transition-state theory on r2SCAN+rVV10 gives the reaction C6H9* + H2O → hexyne + OH* at a full inhibitor layer of 3-hexyne (bound by hexyne → C6H9* + ½ H2; 3.4 per nm²) on bare W(110) (1.48 nm² cell, gas at 10 Pa) (remark: this method missed its lab check on layers' densities and losses; the loss may only thin the layer) a log10 of the net rate per site in s⁻¹, ignoring competing reactions (150 °C) of -21.1, a log10 of the net rate per site in s⁻¹, ignoring competing reactions (250 °C) of -15.1, a log10 of the net rate per site in s⁻¹, ignoring competing reactions (350 °C) of -11.4 and a log10 of the net rate per site in s⁻¹, ignoring competing reactions (450 °C) of -8.8.